Simulation summary

HfPtSi (P-62m) / PET-OMAD-S (machine-learned potential) / Θ$_{D}$ (elastic) 306.7 K
tetragonal beryllium hydride BeH$_{2}$ (I$\bar{4}$2d), -3.6% strain along the [100] axis, no transverse cell relaxation / r2SCAN meta-GGA / calculated smallest direct gap 6.265 eV
monoclinic strontium hafnium oxide Sr$_{2}$Hf$_{3}$O$_{8}$ (C2/m), at a pressure of 3 GPa / r2SCAN meta-GGA / atomic volume 14.8 Å³/atom
tetragonal Na$_{2}$TeCl$_{2}$Br$_{4}$ (I4/m) / DFT (PBEsol) / atomic volume 30.0 Å³/atom